The (001) surface of intermetallic Sr2Pb [Pnma] (15.1 Å thick) was studied in DFT-r2SCAN, where its E_vac − E_CBM equals 2.48 eV. The (11-20) surface of ordered Mg0.2Cd0.8S0.4Te0.6 [R3m] (8.8 Å thick) was studied in DFT-HSE06, where its E_vac − E_CBM equals 3.73 eV. Within DFT (LDA), an atomically thin sheet of Hf2SnS6 (hafnium tin sulfide) [P-31m] (number of layers: 2) is found to have an E_vac − E_CBM of 6.09 eV. Within DFT-HSE06, the (100) surface of MgZnO2 [P4/nmm] (6.0 Å film) is found to have an E_vac − E_CBM of 3.26 eV. Within DFT (LDA), the (10-11) surface of SrMg2As2 (strontium magnesium arsenide) [P-3m1] (10.1 Å thick) is found to have an E_vac − E_CBM of 2.31 eV. The (10-11) surface of ilmenite-type calcium tin oxide (9.1 Å thick) was studied in DFT-r2SCAN, where its E_vac − E_CBM equals 2.43 eV. The (11-20) surface of Pb2CdTe3 [P-3m1] (11.1 Å film) was studied in optB88-vdW, where its E_vac − E_CBM equals 4.13 eV. An atomically thin sheet of ordered BiSbSe1.5Te1.5 was studied in TASK, where its E_vac − E_CBM equals 4.44 eV. Within DFT-PBEsol, the (11-20) surface of InCdPS [R3m] (6.2 Å thick) is found to have an E_vac − E_CBM of 4.21 eV. The (001) surface of Na2TiO3 (sodium titanium oxide) [C2/c] (5.0 Å thick) was studied in DFT-PBEsol, where its E_vac − E_CBM equals 1.21 eV. Within DFT-r2SCAN, the (010) surface of Ag2K2GeSe4 [Fddd] (13.7 Å thick) is found to have an E_vac − E_CBM of 3.61 eV. Within rMS-RPBEl, Mo_W^0 in a sheet of ordered W0.5Mo0.5Se0.5Te1.5 (simulation box of 36 atoms) (remark: doubtful) is found to have an E_vac − E_CBM of 3.86 eV. A sheet of RhPCl2 [P3m1] (2 layers) was studied in HSE06+D3 (remark: doubtful), where its E_vac − E_CBM equals 5.38 eV. Within DFT-PBEsol, a neutral Se-on-S antisite (site 4 of 5) in a sheet of Sn4GeS5Se5 (30-atom cell) (remark: doubtful) is found to have an E_vac − E_CBM of 5.58 eV. An atomically thin sheet of NbTeI3 [P2/c] (number of layers: 2) was studied in r2SCAN+D3(BJ), where its E_vac − E_CBM equals 4.55 eV. An atomically thin sheet of ordered InTe0.5S0.5 was studied in DFT (LDA) (remark: doubtful), where its E_vac − E_CBM equals 4.97 eV. Within N12, the (110) surface of MgHgTe2 [I-42d] (11.4 Å film) is found to have an E_vac − E_CBM of 3.71 eV. The (100) surface of ordered HgSe0.5Te0.5 [Pmn2_1] (13.4 Å thick) was studied in DFT-r2SCAN, where its E_vac − E_CBM equals 4.69 eV. Within DFT (LDA), the (001) surface of alpha-cristobalite silicon dioxide (5.3 Å thick) is found to have an E_vac − E_CBM of 4.65 eV. As measured, SiO2 (amorphous) has an electron affinity of 0.9 eV (298 K). The (110) surface of Ag2SrGeS4 [Pmn2_1] (10.6 Å thick) was studied in TM, where its E_vac − E_CBM equals 3.32 eV. An atomically thin sheet of Sb2AsS2 [C2/m] (number of layers: 3) was studied in rVV10, where its E_vac − E_CBM equals 3.98 eV. O substituting for F in a sheet of CuF3 (1 in 24) was studied in DFT-PBEsol (remark: doubtful), where its E_vac − E_CBM equals 8.68 eV. The (11-20) surface of CuInS2 (copper indium disulfide) [R3m] (7.8 Å thick) was studied in N12-SX, where its E_vac − E_CBM equals 3.98 eV. In the lab, CuInS2 (chalcopyrite, I-42d) shows an electron affinity of 4.04 eV. The (10-10) surface of ordered Mg0.5Zn0.5S0.5Se0.5 [P6_3mc] (6.9 Å thick) was studied in AM05, where its E_vac − E_CBM equals 3.58 eV.